First-principles data

| Compound | Method | Remark | ZPE-uncorrected reaction energy (electronic energies only) [eV] | Reaction free energy at 200 °C with each gas at 1 bar [eV] | Reaction free energy at 300 °C with each gas at 1 bar [eV] | Reaction free energy at 400 °C with each gas at 1 bar [eV] |
|---|---|---|---|---|---|---|
| the reaction MoO2I2(g) → Mo(s) + I2(g) + O2(g) | rev-vdW-DF2 | this method missed its lab check, putting depositions too far uphill | 5.44 | 4.85 | 4.74 | 4.62 |
| the reaction MoCl4(g) + 1/2 H2(g) + NH3(g) → MoN(s) + 4 HCl(g) | RPBE//rev-vdW-DF2 | this method missed its lab check, putting depositions too far uphill | 1.05 | 0.06 | -0.09 | -0.24 |